Within r²SCAN, AgIP8 [P-1] is found to have a CBM effective mass of 0.44 m_e.
AsLiSr [Pnma] was studied in r²SCAN, where its CBM effective mass equals 0.49 m_e.
Within r²SCAN, CrISe [F-43m] is found to have a CBM effective mass of 0.57 m_e.
Within r²SCAN+rVV10, CaP2Br2 [P21] is found to have a CBM effective mass of 0.51 m_e.
Within r²SCAN+rVV10, AgCdI6Sc [P312] is found to have a CBM effective mass of 1.47 m_e.
Within r²SCAN, S2Se [P-3m1] is found to have a CBM effective mass of 0.17 m_e.
Within r²SCAN, GaInO6Te [P312] is found to have a CBM effective mass of 0.26 m_e.
Within r²SCAN, Al2Ge2MgO8 [Cmce] is found to have a CBM effective mass of 0.38 m_e.
Within r²SCAN, As2BaCd2 [P-3m1] is found to have a CBM effective mass of 0.14 m_e.
Cu2Hg2AsI3 [P-4m2] was studied in r²SCAN, where its CBM effective mass equals 0.07 m_e.
Mg5Sb2Te2 [P-3m1] was studied in r²SCAN, where its CBM effective mass equals 0.30 m_e.
Within r²SCAN+rVV10, K2AuBi [Cmcm] is found to have a CBM effective mass of 0.36 m_e.
Within r²SCAN, RbS2Sb [P-1] is found to have a CBM effective mass of 0.92 m_e.
Within r²SCAN+rVV10, MnNaSb [Cmcm] is found to have a CBM effective mass of 1.07 m_e.
Within r²SCAN, Ac2CaO3Te [C2/m] is found to have a CBM effective mass of 0.88 m_e.
NaNbO2 [P-6m2] was studied in r²SCAN, where its CBM effective mass equals 1.37 m_e.
příbramite (CuSbSe2) [Pnma] was studied in r²SCAN+rVV10, where its CBM effective mass equals 0.50 m_e.
CaMnCdP2 [P21/m] was studied in r²SCAN+rVV10, where its CBM effective mass equals 0.76 m_e.
Within r²SCAN, hexagonal La2O2S is found to have a CBM effective mass of 1.15 m_e.
La2O2Te [I4/mmm] was studied in r²SCAN, where its CBM effective mass equals 1.86 m_e.
As2Sr2Zn [Pmmn] was studied in r²SCAN, where its CBM effective mass equals 0.25 m_e.
BrIn [P4/nmm] was studied in r²SCAN, where its CBM effective mass equals 0.26 m_e.
Within r²SCAN, Bi2Mn2Sr [P-3m1] is found to have a CBM effective mass of 0.81 m_e.
Within r²SCAN+rVV10, CaSe2Tl2 [R-3m] is found to have a CBM effective mass of 1.00 m_e.